Calculated properties

compound	space group	case	method	remark	result
TiN(111) terminated by a full O layer in the next N positions, with H bound to one O in three	-	band of the O-H stretch of hydrogen-bonded OH bonded to three Ti (the lower in wavenumber of 2 such; one mode per cell) at the reacting site after the step O-H* + MoO2Cl2 → O-MoO2Cl* + HCl, simulation cell of 0.9 nm²	DFT (PBEsol)	not checked against measurements; an idealized termination; the product may have lower forms	infrared intensity (per cell, field normal to the surface) 8.6 km/mol
hexagonal lanthanum oxide	-	C(La) center, M_tot = 1 μ_B at q = -2, M_tot = 2 μ_B at q = -3, metastable state at q = -2	DD-r2SCAN	one charge is never the lowest (negative U); the same atoms are lower as another defect	transition level above valence band (-2/-3) 3.92 eV; transition level below conduction band (-2/-3) 2.11 eV
polar Pca2₁ phase of HfO2 with 12.5 cat.% La and 6.25 cat.% Mo	-	unstressed, one Hf26La4Mo2O64 special quasi-random structure, single-domain, long axis labelled 1, positive 3 along the polarization relative to the fluorite parent phase	DFT-LDA	not checked against measurements; uncertain, as one strain is very soft	piezoelectric constant d33 -4.1 pm/V; piezoelectric constant d31 -3.5 pm/V; piezoelectric constant d32 -0.3 pm/V; piezoelectric constant d15 -1.3 pm/V; piezoelectric constant d24 10.3 pm/V
wurtzite GaN	P63mc	Be on Ga's site next to P on N's site, charge 0, Cs symmetry, local vibrational mode: the 3rd highest of 6, mostly of atoms other than the defect's Be, in a phonon gap	r2SCAN meta-GGA	-	share of the mode's kinetic energy (on a P 2.22 Å from the defect's Be) 0.55; share of the mode's kinetic energy (on a nearby Ga, the higher in share of 2 such) 0.10; share of the mode's kinetic energy (on an N 1.74 Å from the defect's Be) 0.08; share of the mode's kinetic energy (on a nearby Ga, the lower in share of 2 such) 0.07; share of the mode's kinetic energy (on an N 1.73 Å from the defect's Be) 0.05; share of the mode's kinetic energy (on the defect's Be) 0.05
amorphous 2:3:1 indium-gallium-zinc oxide	-	O atom (bonded to 2 In and 1 Ga; 3.29 Å from the defect) at an O vacancy holding two H (charge +2; as one H on metal and a hydroxyl; the missing O was bonded to 2 In and 1 Ga; nearest metals Ga at 1.8 Å, In at 2.1 Å, In at 2.5 Å, Ga at 2.9 Å and Zn at 3.1 Å)	r2SCAN meta-GGA	not checked against measurements; a learned potential made the glass; without the cell's charged background, about 0.2 eV higher per unit of positive charge; with the core hole its sign may differ	initial-state O 1s binding-energy shift (relative to its element's mean in the defect-free film) -0.13 eV; initial-state O 1s binding-energy shift (relative to the same atom without the defect) 0.06 eV
4H-silicon carbide	-	O(i)-Sc(Si), 4H polytype, charge +1, spin 1, on the quasi-cubic site of Si, about C1 symmetry, nucleus: Si with 4 C at 1.85 to 1.88 Å, 3.76 Å from the atom with the most spin	HSE06 hybrid DFT	the ground state is unsure	net spin on the atom (in its Voronoi cell) -0.001 electrons; net s spin on the atom (in its PAW sphere) -0.003 electrons; net p spin on the atom (in its PAW sphere) -0.005 electrons; net d spin on the atom (in its PAW sphere) 0.007 electrons
reaction Co(EtCp)2(g) + 14 O2(g) → Co(s) + 14 CO2(g) + 9 H2(g)	-	-	optB88-vdW//rev-vdW-DF2	this method missed its lab check, putting depositions too far uphill	electronic reaction energy -55.06 eV; reaction free energy with each gas at 1 bar (200 °C) -60.47 eV; reaction free energy with each gas at 1 bar (300 °C) -61.34 eV; reaction free energy with each gas at 1 bar (400 °C) -62.24 eV
dissociation step *SiH(CH3)3 → *SiH(CH3)2 + *CH3 on O/Mo(110) with 10.7 O atoms per nm² already on the surface	-	A = 1.12 nm²	rev-vdW-DF2	the layer has a lower arrangement that the search missed; a lower path, on which other bonds change too, may exist; further bonds break past the saddle	C-Si distance in the transition state (breaking bond) 2.43 Å; magnitude of the transition state's imaginary frequency (rigid slab) 103 cm-1; net Bader charge on the adsorbate in the transition state -0.09 e; zero-point correction to the forward barrier -0.07 eV
bare Ru(0001)	-	band of the antisymmetric deformation of CH3 bonded to N (the lower in wavenumber of 2 such; 2 modes per cell) at the reacting site before the step NMe2* → NMe* + CH3* (earlier: NMe2 is adsorbed alone), 1.0 nm² cell	rev-vdW-DF2	not checked against measurements	infrared intensity (per cell, field normal to the surface) 0.0 km/mol
h-boron nitride	P63/mmc, #194	O(N)-Al(B), at the measured lattice, charge +1, atom: Al with 3 N at 1.74 to 2.01 Å and 1 O at 1.79 Å, part of the defect	r2SCAN ΔSCF	such values missed their lab check, which had only other elements	core-level Al 2p binding-energy shift (relative to Al on B's site at charge 0) 2.08 eV; initial-state part of the Al 2p shift (relative to Al on B's site at charge 0) 2.00 eV; final-state (screening) part of the Al 2p shift (relative to Al on B's site at charge 0) 0.08 eV
amorphous 1:1:2 indium-gallium-zinc oxide	-	O atom (bonded to 4 Zn; 3.10 Å from the defect) at an O vacancy holding two H (charge 0; as two H on metals; the missing O was bonded to 1 In, 1 Ga and 2 Zn; nearest metals In at 2.1 Å, Zn at 2.1 Å, Zn at 2.1 Å, Ga at 2.5 Å and Zn at 3.4 Å)	HSE06 on r2SCAN geometries	such values missed their lab check; a learned potential made the glass	quadrupole coupling C_Q of ¹⁷O -1.08 MHz
an extra Zn atom in amorphous Si2N2O	-	Fermi level at mid-gap	r2SCAN+rVV10 on r2SCAN geometries	not checked against measurements; a learned potential made the glass; no lower charge was tried; the guest binds to a flaw of the glass in some cells	most stable charge state 0.00 e
bilayer of a-Al2O3 on top of a-SiO2	-	O atom (bonded to 3 Si at 1.70 to 1.81 Å; 3.6 Å from the defect's centre; 3.6 Å into the amorphous SiO2 from the interface) at an O vacancy (charge +2; 2.9 Å into the amorphous SiO2 from the interface) in a stack	r2SCAN ΔSCF on HSE06 geometries	atoms' shifts narrowly missed their lab check; one small model of the interface	core-level O 1s binding-energy shift (relative to the same atom without the defect) 3.36 eV
Al(N(CH3)2)Cl adsorbed on Al/Cu-terminated θ-CuAl2(101)	-	-	rev-vdW-DF2	-	net Bader charge on the adsorbate -0.05 e; work function change on adsorption (one adsorbate per 1.41 nm²) -0.17 eV; highest harmonic wavenumber of the adsorbate 3001 cm-1
amorphous InGaO_x (In/Ga = 1/2)	-	In atom (bonded to 6 O at 2.05 to 2.62 Å), no defects, quench #3	r2SCAN with semicore states	such values missed their lab check, which had only other elements; a learned potential made the glass	quadrupole coupling C_Q of ¹¹⁵In 427 MHz
amorphous InZnO_x (In/Zn = 5/1)	-	O atom (bonded to 2 In and 1 Zn at 1.92 to 2.20 Å), no defects, quench #3	r2SCAN with semicore states	such values missed their lab check; a learned potential made the glass	quadrupole coupling C_Q of ¹⁷O 2.91 MHz
amorphous Ga-Zn oxide (Ga:Zn = 1:2)	-	O atom (bonded to 3 Ga; 3.47 Å from the defect) at an O vacancy (charge +2; the missing O was bonded to 1 Ga and 2 Zn; nearest metals Zn at 1.7 Å, Ga at 2.6 Å, Zn at 3.1 Å, Zn at 3.2 Å and Ga at 3.3 Å)	r2SCAN meta-GGA	such values missed their lab check; a learned potential made the glass	quadrupole coupling C_Q of ¹⁷O 5.88 MHz; field-gradient asymmetry η 0.29
β-Si3N4(0001) with 6.0 NH2 and 6.0 NH per nm²	-	etch step (*N)2(*NH)ZrF + HCl(g) → (*N)2ZrClF···*NH2 (HCl adding across the Zr-N back bond (to *NH); Zr in place of the reacting Si atom; the site also has a dative bond to *NH), 1.50 nm² cell	r2SCAN+rVV10	-	zero-point correction to the reaction energy (from the separated reactants to the product) 0.19 eV
bixbyite scandium oxide	-	F(O)-F(O), charge 0, atom: Sc with 4 O at 2.06 to 2.19 Å and 2 F at 2.06 to 2.66 Å, 2.0 Å from the defect	r2SCAN meta-GGA	-	Bader charge of Sc (ground state) 1.83 e; change in the Bader charge of Sc (from the perfect crystal) -0.24 e
reaction HfCpCl3* + SiH3* → HfCpCl2* + SiH3Cl* on Si-terminated HfSi(210) (axes b < c < a)	-	-	harmonic transition-state theory on rev-vdW-DF2	this method missed its lab check on barriers	log10 of the forward rate constant in s⁻¹ (200 °C, per site at unit coverages) 4.8; log10 of the forward rate constant in s⁻¹ (300 °C, per site at unit coverages) 6.2; log10 of the forward rate constant in s⁻¹ (400 °C, per site at unit coverages) 7.2; log10 of the backward rate constant in s⁻¹ (300 °C, per site at unit coverages) 6.7
α-Al2O3(0001) bearing 15.3 bridging OH per nm² (hydroxylated)	-	reaction O-H* + (O)2SiH(NMe2)* → (O)3SiH* + HNMe2 (later ligand exchange; following O-H* + SiH(NMe2)3 → O-SiH(NMe2)2* + HNMe2 and then O-H* + O-SiH(NMe2)2* → (O)2SiH(NMe2)* + HNMe2; the grafted Si is bonded to two O of the surface), simulation cell of area 1.37 nm²	r2SCAN+rVV10	-	H-N distance at the transition state (a bond that the reaction forms) 1.07 Å; Si-O distance at the transition state (a bond that the reaction forms) 2.29 Å; O-H distance at the transition state (a bond that the reaction breaks) 1.59 Å; Si-N distance at the transition state (a bond that the reaction breaks) 1.88 Å
bare, unpassivated (001) surface of the C54 polymorph of TiSi2	-	surface Ti atom (bonded to H and 8 Si, and to C of the adsorbate; level with the adsorbate-free surface's top heavy atom) beside intact adsorbed Ta(NtBu)(NEt2)3, coverage 0.64 × 10¹⁴ cm⁻²	RPBE ΔSCF on r2SCAN+rVV10 geometries	its lab check passed, but had no case like this; the thin slab distorts; the surface is metastable, as it has a lower form; partly dissociated, with a bond stretched by over 18%; its calibration, in a metal, may not carry over; at best metastable, as a reacted form is lower; a bond of the surface opens	core-level Ti 2p3/2 binding energy (from the Fermi level, calibrated to one measured line) 453.74 eV
amorphous GaZnO_x (Ga/Zn = 5/1)	-	O atom (bonded to 1 Ga and 2 Zn; to 2 Ga and 2 Zn without the defect; 2.59 Å from the defect) at an O vacancy with one H 3.9 Å away (charge -1; as H on metal; the missing O was bonded to 2 Ga and 2 Zn; the metals nearest to the vacant site are Ga at 1.4 Å, Ga at 1.7 Å, Ga at 2.1 Å, Ga at 3.0 Å and Ga at 3.6 Å)	r2SCAN meta-GGA	such values missed their lab check; a learned potential made the glass; metals trap two of the electrons	quadrupole coupling C_Q of ¹⁷O 5.09 MHz; field-gradient asymmetry η 0.72
hydroxylated bixbyite Y2O3(111), with 3.1 bridging OH per nm²	-	reaction OH* + N2H4 → NHNH2* + H2O (surface group's replacement), 1.94 nm² cell	HSE06-D3(BJ)//r2SCAN+rVV10	not checked against measurements; a higher saddle may lie on the way; the saddle covers only part of the step; the saddle may be that of another motion	activation barrier (from the adsorbed state) 0.87 eV; transition-state energy (relative to the separated reactants) -0.43 eV; reverse barrier (from an intermediate) 0.47 eV; overall barrier (largest rise from any state to a later one, desorption included) 1.58 eV